At the r²SCAN level, the (01-15) surface of V6MnGa in R-3m shows a γ_surf of 2.50 J/m^2.